DFT results

r²SCAN run on monoclinic Hg2GeSe2S2 (C2) finished: density = 6.44 g/cm³, energy above competing phases = 30 meV/atom, cohesive energy = 2.54 eV/atom
r²SCAN run on monoclinic Li2TiGe2B2O10 (C2) finished: density = 3.38 g/cm³, energy above competing phases = 65 meV/atom, cohesive energy = 5.70 eV/atom
r²SCAN run on cubic MgCu2Ga (Fm-3m) finished: density = 6.68 g/cm³, energy above competing phases = 75 meV/atom, cohesive energy = 3.22 eV/atom, states at Fermi level = 0.20 per eV per atom
r2SCAN+rVV10 run on Cs2Mo3Sb3 (P-6m2) finished: density = 5.94 g/cm³, energy above competing phases = 51 meV/atom, cohesive energy = 3.77 eV/atom, states at Fermi level = 0.60 per eV per atom
GGA-PBE run on tetragonal Ca2YbAl2H2 (I4/mmm) finished: density = 3.65 g/cm³, energy above competing phases = 56 meV/atom, cohesive energy = 2.78 eV/atom, states at Fermi level = 0.52 per eV per atom
r²SCAN run on trigonal LiHgGaF6 (P-31c) finished: density = 6.20 g/cm³, energy above competing phases = 42 meV/atom, cohesive energy = 3.64 eV/atom
r2SCAN+rVV10 run on LiSb3O7 (Pc) finished: density = 6.31 g/cm³, energy above competing phases = 20 meV/atom, cohesive energy = 4.43 eV/atom
r2SCAN+rVV10 run on monoclinic Na2SbAsS4 (P21) finished: density = 3.37 g/cm³, energy above competing phases = 13 meV/atom, cohesive energy = 3.31 eV/atom
r2SCAN+rVV10 run on cubic Sr2Pt (Fm-3m) finished: density = 6.30 g/cm³, cohesive energy = 4.01 eV/atom, states at Fermi level = 0.092 per eV per atom
r²SCAN run on Hg6In5 (P4/mmm) finished: density = 10.24 g/cm³, cohesive energy = 1.32 eV/atom, states at Fermi level = 0.37 per eV per atom
r²SCAN run on orthorhombic Au2BiP2 (Cmcm) finished: density = 10.44 g/cm³, energy above competing phases = -6 meV/atom, cohesive energy = 3.31 eV/atom, states at Fermi level = 0.36 per eV per atom
r2SCAN+D4 run on trigonal BiPtI (P-3m1), nonmagnetic calculation finished: density = 10.13 g/cm³, states at Fermi level = 0.322 per eV per atom
r2SCAN+rVV10 run on GeBr5Cl (P1) finished: density = 3.61 g/cm³, energy above competing phases = 83 meV/atom, cohesive energy = 2.29 eV/atom
r²SCAN run on NdNi4As3 (P4/mmm) finished: density = 8.17 g/cm³, energy above competing phases = 56 meV/atom, states at Fermi level = 0.63 per eV per atom
r²SCAN run on tetragonal NaMg2In4 (P4/mmm) finished: density = 4.68 g/cm³, cohesive energy = 2.12 eV/atom, states at Fermi level = 0.431 per eV per atom
r2SCAN+rVV10 run on tetragonal KAuBr2 (I4/mcm) finished: density = 5.34 g/cm³, energy above competing phases = 62 meV/atom, cohesive energy = 2.94 eV/atom